Simulation summary

## Cu16Mg7VO32 in Cm
r²SCAN+U results
bulk modulus: 87 GPa

## AuInTe2 in I-42d, (101) surface
r²SCAN+rVV10 results
surface formation energy: 0.43 J/m²

## CrInMgO4 in Imma
r²SCANh results
calculated Eg^dir: 3.89 eV
calculated band gap in the presence of spin-orbit coupling: 3.89 eV
density: 5.27 g/cm3
energy above the lowest-energy combination of other phases: 65 meV/atom

## Mn2Sr2O5 in Pbam
r²SCAN+rVV10 results
bulk modulus: 127 GPa

## Rb2SiS3 in C2/m
r²SCAN, without spin-orbit coupling, over all directions results
effective mass of electrons: 1.00 m_e

## Sn4Zr2Er3 in P2_1/c, no spin
r2SCAN meta-GGA results
density: 8.47 g/cm3
DOS at EF: 0.569 per eV per atom

## AsTeSe2 in P1
r²SCAN+D4 results
work function difference ΔΦ between the two faces of a free-standing layer: 0.56 eV

## Sr2CeO4 (distrontium cerate) in Pbam
r2SCAN meta-GGA results
effective mass of electrons: 28.96 m_e

## SnCs2As2Se9 in P2_1
HSE06 hybrid DFT results
calculated energy gap: 1.43 eV
expt.: SnCs2As2Se9 (monoclinic): band gap = 1.45 eV

## Al6Ca4O12S in I-43m
TDDFT on the F centre (PBE0, in an embedded cluster) results
band-averaged optical absorption energy of the F centre calculated with TD-DFT: 2.76 eV
photon energy hν of the lowest F-centre band component (TDDFT): 2.761 eV
F-center band splitting (TDDFT): 0.00 eV

## Sc2AsSe in P63/mmc
r²SCAN+rVV10 results
net magnetic moment μ: 0.00 μB per atom

## Zn11Sr in I4_1/amd, (210) face
RPBE results
remark: relaxed again to a volume 9% larger than its try's
O adsorption energy (RPBE): -0.33 eV
RPBE Ead(CO): -0.28 eV
RPBE-calculated ΔE_ads(O) − ΔE_ads(CO): -0.05 eV